DFT results

compound & symmetry & case & method & remark & result \\
\hline
Sr3GeO & #62 & (121) slab & r²SCAN & - & surface formation energy 0.69 J m-2 \\
Ga2SiS & I-42d & - & r2SCAN+rVV10 & without LO-TO splitting & highest Γ-point phonon frequency 415 cm⁻¹ \\
Pd5CuP & P4/mmm & - & r²SCAN & - & magnetization M 0.00 Bohr magnetons per atom \\
Mn5Si3-type Zr5Si3 & P63/mcm & - & r²SCAN & - & λep⟨(ħω)²⟩ in r²SCAN, including any correction for spin–orbit coupling 137 meV²; Allen-Dynes logarithmic average frequency ωln (r2SCAN, any SOC correction included) 20.1 meV \\
AgRhS2 & #160 & (11-20) slab & r2SCAN+rVV10 & - & surface formation energy 1.06 J m-2 \\
Ag2BeSnTe4 & I-4 & temperature: 300 & r²SCAN & - & r2SCAN Boltzmann-transport lattice thermal conductivity κl along the best-conducting direction at 300 K 1.70 W/mK; isotropic average of the lattice thermal conductivity tensor at 300 K without isotopic disorder (phonon Boltzmann equation, r2SCAN meta-GGA) 1.70 W/mK; proportion of heat-carrying phonon scattering due to four-phonon interactions in an r2SCAN BTE calculation at 300 K 23.5 %; MFP below which phonons contribute 50% of κ_lat at 300 K (r²SCAN, BTE) 75.2 nm; κ_lat along the a axis at 300 K from the phonon Boltzmann equation in r2SCAN 1.70 W/mK; b-axis κl at T = 300 K obtained by solving the BTE with the r²SCAN functional 1.70 W/mK \\
LiGd2RuO6 & #14 & - & r²SCAN & - & TDDFT absorption depth at 30.4 nm 12.1 nm; TDDFT absorption depth at 58.4 nm 8.0 nm; 30.4 nm reflectivity calculated with time-dependent DFT 2.54 %; 58.4 nm reflectivity calculated with time-dependent DFT 8.2 % \\
Sc4GeTe3 & #166 & - & r2SCAN+rVV10 & - & shear modulus μ 42 GPa; Young's modulus of elasticity 105 GPa \\
RaVSe3 & Cmc21 & - & HSE06 & - & computed direct gap Eg^dir 1.28 eV \\
Li6UO6 (hexalithium uranate) & #166 & - & r²SCAN & - & bulk modulus B 84 GPa \\
In4C3 & R-3m & (0001) surface & r²SCAN & - & electron work function 3.15 eV \\
Cu3Mo2O8(OH)2 & #2 & - & r2SCAN+U & the magnetic order is undecided & magnetization M 0.00 Bohr magnetons per atom \\
Y3Th & #194 & - & r²SCAN & - & D_calc 6.19 g/cc; energy above the lowest-energy combination of other phases 75 meV per atom; atomisation energy per atom 4.50 eV/atom; total density of states (TDOS) at EF 1.35 per eV per atom \\
1T'-tantalum(IV) telluride & #12 & - & r²SCAN & - & width of the spectral range with hyperbolic behavior 0.00 eV; chroma 2; CIELAB lightness 69; red–green coordinate a* 1; b* 2; smallest principal plasma frequency ħω_p 1.46 eV \\
Ba2SrThTe7 & #44 & (100) slab & r2SCAN+rVV10 & - & ionization potential 4.54 eV \\
Mg2PtO4 & #74 & - & the Wannier-Mott model (on r2SCAN's masses and permittivity) & - & exciton binding energy in the hydrogenic Wannier model 0.298 eV; exciton Bohr radius (Wannier-Mott model) 5.7 angstrom \\
wolframite-type scandium orthotantalate & #13 & - & TASK & - & computed energy difference ΔEg between the smallest direct and fundamental band gaps in TASK 0.00 eV \\
PbPd2O4 & #88 & (110) slab & r²SCAN & - & surface formation energy 1.22 J m-2 \\
CuIn3P2S2 & #42 & temperature: 600, bands: hse06, carriers: electrons, doping: 19 & r2SCAN's bands fitted to HSE06's (with spin-orbit coupling) & - & SOC-included HSE06 gap of the input bands 0.98 eV \\
Ba2FeUO6 & #225 & - & r2SCAN+U & - & magnetization M 0.60 Bohr magnetons per atom \\
PdSO3 (palladium(II) sulfite) & #11 & - & r2SCAN+rVV10 & - & magnetization M 0.00 Bohr magnetons per atom \\
Hf2Mn3Ir & #166 & - & r²SCAN & - & shear modulus μ 89 GPa; Young's modulus of elasticity 220 GPa \\
Ti3GeO8 & #21 & - & G₀W₀@r2SCAN (with r2SCAN's spin-orbit coupling added) & - & computed minimum direct band gap (G0W0+SOC) 4.21 eV; computed difference between the direct and fundamental band gaps (G0W0+SOC) 0.03 eV \\
KLiS & P63/mmc & - & r2SCAN+rVV10 & - & maximum acousto-optic figure of merit M2 for longitudinal waves 1.46 10⁻¹⁵ s³/kg; maximum Brillouin figure of merit n⁷p²/(ρv) 55.1 10⁻⁹ m² s/kg; pressure coefficient of the mean refractive index 6.30 10⁻³ per GPa; maximum stress-optic coefficient 4.70 per TPa \\